First-principles data

TiFe<sub>3</sub>Co<sub>4</sub> in Im-3m; r2SCAN meta-GGA; ΔE<sub>f</sub> -0.24 eV/atom
MgV3O4 in Pmmm; r2SCAN+U; ΔE<sub>f</sub> -2.35 eV/atom
K2ZnMn2O7 in P-421m; r2SCAN+U; ΔE<sub>f</sub> -1.65 eV/atom
CsRuSe2 in Fddd; r2SCAN meta-GGA; ΔE<sub>f</sub> -0.73 eV/atom